Simulation summary

compound, space group, system, theory, remark, result
Fe interstitial in a-SiO₂, -, "charge -1, Fermi level at the gap centre, ⟨lowest-energy site⟩ averaged over the simulation cells", r²SCAN, not checked against measurements; a learned potential made the glass, formation energy with μ_Fe = E(bulk Fe) 5.23 eV; incorporation energy relative to an isolated Fe atom 0.60 eV
clean (110) facet of W, -, "bis(cyclopentadienyl)dihydridomolybdenum adsorbed on a full inhibitor layer of acetylacetone (enol) (bound by Hacac → C5H7O2* + ½ H2; 2.7 per nm²), less one molecule per cell,, 10 Pa gas pressure, 1.48 nm² cell", transition-state theory on r²SCAN+rVV10, not checked against measurements; with estimated vibrations, "log₁₀ of the equilibrium fractional surface coverage of the undissociated molecule at 250 °C, reactions excluded 0.0"
Mo(110) with an adatom, -, "reaction Mo(CO)6* → Mo(CO)6(g) at the added Mo atom (originally bonded to 4 Mo), periodic surface cell, 1.75 nm² in area", rev-vdW-DF2//r²SCAN+rVV10, not checked against measurements; a state may be metastable, ΔE_des of the etch product 4.87 eV
single gas-phase pair of neutral Zr and Sn atoms, -, "pair energy minus the sum of the isolated-atom energies, lowest state found", scalar-relativistic CCSD(T), "not checked against measurements; less sure, as one determinant describes the pair poorly", two-body interaction energy at 0.45 Å separation 3927.1 eV; two-body interaction energy at 1.8 Å separation 9.099 eV
"monoclinic Hf₀.₅Zr₀.₅O₂, space group P21/c, with Ga on 6.25% and Ta on 6.25% of cation sites", -, "fully relaxed, single Hf₁₄Zr₁₄Ga₂Ta₂O₆₄ SQS", r²SCAN+rVV10, -, monoclinic β angle 99.0 deg; unit-cell volume per cation site 34.30 Å3
interstitial F in amorphous Ga-Zn oxide (Ga:Zn = 5:1), -, "charge -1, as a fluoride ion, with F bonded to Ga at 1.95 Å, Ga at 2.08 Å, Ga at 2.28 Å", r²SCAN, a learned potential made the glass, "highest defect-mode frequency in the harmonic, fixed-host approximation 443 cm-1; AIM charge q(F) of that atom -0.81 e"
"clean Si(001)-2x1, rebonded SB-stepped", -, "reaction SiH2Cl2(g) → SiHCl2* + H* (dissociative adsorption) at two neighbouring rebonded atoms at a step's foot (bare Si and bare Si), slab model with a 4.73 nm² lateral cell", transition-state theory on rev-vdW-DF2//r²SCAN+rVV10, "r2SCAN+rVV10 missed its lab check on barriers; the steps were kept buckled, though a level form with spins is lower in some methods", "log10 k (s⁻¹) for barrier crossing from the adsorbed state, 800 °C 11.1; log10 k (s⁻¹) for barrier crossing from the adsorbed state, 1000 °C 11.2"
amorphous indium gallium zinc oxide with an atomic ratio of In:Ga:Zn = 2:1:1, -, "Ga atom (bonded to 4 O; 2.73 Å from the defect) at interstitial H (charge +1; as a hydroxyl; nearest metals Ga at 2.3 Å, Zn at 2.5 Å, In at 2.7 Å, Ga at 2.7 Å and Zn at 2.8 Å)", r²SCAN, "not checked against measurements; a learned potential made the glass; without the cell's charged background, about 0.2 eV higher per unit of positive charge; with the core hole its sign may differ", initial-state ΔBE(Ga 1s) vs. the Ga mean in the defect-free film 0.10 eV; initial-state ΔBE(Ga 1s) vs. the same atom without the defect 0.23 eV
ordered Hf₀.₅Zr₀.₅O₂, Pc, "N incorporated on the O sublattice paired with Mg incorporated on the Hf sublattice, polar orthorhombic, layer-by-layer Hf/Zr ordering on (001), defect charge +3, O site (nearest neighbors: 2 Hf at 2.04–2.13 Å, 1 Zr at 2.17 Å)", r²SCAN, such values missed their lab check, "initial-state O 1s core-level shift (CLS, binding-energy scale) from the perfect lattice for one atom in the shell 3.2 Å from the defect center, ranked 3rd of the shell's 4 site classes by decreasing value 0.08 eV; initial-state O 1s core-level binding energy shift relative to the pristine crystal for an atom 3.2 Å from the defect center (2nd highest value among 4 inequivalent site types at that distance) 0.41 eV; O 1s binding energy shift from the defect-free crystal in the initial-state approximation, for one atom 3.2 Å from the defect centre (highest value of 4 site types at this distance) 0.63 eV; O 1s XPS binding energy shift from the pristine host (initial-state approximation, one atom 3.4 Å away from the defect center) 0.67 eV; O 1s XPS binding energy shift from the pristine host (initial-state approximation, one atom 3.5 Å away from the defect center) 0.73 eV; O 1s XPS binding energy shift from the pristine host (initial-state approximation, one atom 4.0 Å away from the defect center) 0.72 eV"
Ti-doped polar orthorhombic ZrO₂ (Pca2₁) with Ti on 6.25% of cation sites, -, "-2% biaxially strained (111) film, disorder represented by a single Zr₃₀Ti₂O₆₄ SQS, concerted polarization flip along the tetragonal pathway", GGA-PBEsol, not checked against measurements, "ferroelectric switching barrier 29.6 meV per formula unit; ΔE between final and initial polarization states, E_final − E_initial, with dopants kept on their original sites -1.6 meV per formula unit; ferroelectric polarization Ps along c, half of the total reversal 2P_s 58.6 μC/cm2"
wurtzite GaN, P63mc, "interstitial Fe, charge +3, spin 5/2, about C3v symmetry, nucleus: Ga with 4 N at 1.88 to 2.06 Å and 1 Fe at 2.54 Å, 2.54 Å from the atom with the most spin, mean of 3 alike", DD-PBE0 on HSE06 geometries, -, net unpaired spin inside the atomic Voronoi polyhedron -0.003 electrons
AlN, -, "N self-interstitial, q = +1, S = 1, approx. Cs point group", HSE, -, total aluminum spin population 0.14 electrons; total nitrogen spin population 1.86 electrons